Simulation summary

Crystal	Symmetry	Functional	Result
Mg₄PtAu₃	P4/mmm	r2SCAN	width of hyperbolic range 0.00 eV; mean interband ε2 from 800 to 2500 nm 41
Y5Mg4Pt2	Pbam	r2SCAN	states at the Fermi level 0.88 per eV per atom